First-principles data

| Crystal | Symmetry | Method | Result |
|---|---|---|---|
| InScPo₂ | P3̄m1 | PET-MAD-S 1.6 (machine-learned potential) | elastic constant C44 33.18 GPa; Poisson's ratio (Hill average) 0.196; longitudinal speed of sound in a polycrystal 3.018 km/s; transverse speed of sound in a polycrystal 1.855 km/s; elastic Debye temperature 188.6 K |
| Ti2Al3Co3 | R-3m | EAM (force field) | elastic constant C44 39.80 GPa; Poisson's ratio (Hill average) 0.345; longitudinal speed of sound in a polycrystal 6.030 km/s; transverse speed of sound in a polycrystal 2.934 km/s; elastic Debye temperature 401.1 K |
| ordered In₀.₁₂₅Ga₀.₈₇₅Se₀.₆₂₅S₀.₃₇₅ | P3m1 | PET-MAD-S 1.6+D3(BJ) (machine-learned potential) | elastic constant C44 10.29 GPa; Poisson's ratio (Hill average) 0.255 |
| LuLiS₂ | R3̄m | PET-OMat-S (machine-learned potential) | elastic constant C44 20.64 GPa; Poisson's ratio (Hill average) 0.246; longitudinal speed of sound in a polycrystal 4.214 km/s; transverse speed of sound in a polycrystal 2.444 km/s; elastic Debye temperature 300.2 K |
| Al₅Co₄Hf | P4/mmm | MACE-MPA-0 (machine-learned potential) | elastic constant C44 130.8 GPa; Poisson's ratio (Hill average) 0.254; longitudinal speed of sound in a polycrystal 6.597 km/s; transverse speed of sound in a polycrystal 3.788 km/s; elastic Debye temperature 535.3 K |
| Au7Pt2 | P-31m | EAM (force field) | elastic constant C44 23.03 GPa; Poisson's ratio (Hill average) 0.421; longitudinal speed of sound in a polycrystal 3.223 km/s; transverse speed of sound in a polycrystal 1.192 km/s; elastic Debye temperature 158.2 K |
| Cd₇Se₅Te₂ | R3m | PET-OMAD-S (machine-learned potential) | elastic constant C44 11.83 GPa; Poisson's ratio (Hill average) 0.365; longitudinal speed of sound in a polycrystal 3.397 km/s; transverse speed of sound in a polycrystal 1.565 km/s; elastic Debye temperature 169.3 K |
| ScAgZn4 | P63mc | PET-OMAD-S (machine-learned potential) | elastic constant C44 26.92 GPa; Poisson's ratio (Hill average) 0.354; longitudinal speed of sound in a polycrystal 4.227 km/s; transverse speed of sound in a polycrystal 2.008 km/s; elastic Debye temperature 270.2 K |